compound & symmetry & method & remark & enthalpy of mixing ΔH$_{mix}$ from the P4/mmm end members Sr$_2$TiMnO$_6$ and Sr$_2$ZrMnO$_6$ [meV per atom] \\
\hline
Sr$_4$ZrTiMn$_2$O$_{12}$ & I4/mmm, no. 139 & PET-OMat-S (machine-learned potential) & not the ground state; doubtful: the cell and its end members may not have kept one structure & -2.212 \\